Compound  System  Functional  tr(ε^S)/3 (static, relative)  Lowest principal static κ at fixed strain  Intermediate principal static dielectric constant at constant strain  Largest principal static relative permittivity ε^S
monoclinic (P21/c) HfO2 with K on 6.25% of the cation sites and compensating vacancies on 4.69% of the O sites  stress-free, one quasi-random Hf30K2O61 cell  DFT-LDA  16.9  14.3  18.0  18.3